Crystal, Space group, Theory, Enthalpy of formation [eV atom⁻¹]
Ag2CoBr4, No. 121, r²SCAN+U+rVV10, -0.48